[DFT-r2SCAN] EuZnPF (P4/nmm): magnetic moment = 0.00 μ_B/atom
[DFT-r2SCAN] Al1 F5 Li1 Tl1 (Pc, monoclinic): magnetic moment = 0.00 μ_B/atom
[r2SCAN+rVV10] vanadium(III) chloride (P63/mcm, hexagonal) (remark: the magnetic order is undecided): largest atomic magnetic moment = 1.63 Bohr magnetons, μ_0M = 0.00 T
[DFT-r2SCAN] Au3 K2 Pb1 (P63/mmc, hexagonal): mass density = 9.43 g/cc, decomposition energy ΔE_d (compound minus competing phases) = 96 meV/atom, energy of cohesion = 2.73 eV per atom, DOS(E_F) = 0.31 per eV per atom
[DFT-r2SCAN] calcium perchlorate (Fddd, orthorhombic): calculated direct band gap = 6.28 eV
[DFT-r2SCAN] cadmium orthovanadate (C2/m, monoclinic): decomposition energy ΔE_d (compound minus competing phases) = 36 meV/atom
[LAK] Be1 Li4 P2 (P-4m2, tetragonal): volume = 12.7 Å³/atom
[DFT-r2SCAN] Ca2 Ga1 Li1 (Amm2, orthorhombic): magnetic moment = 0.00 μ_B/atom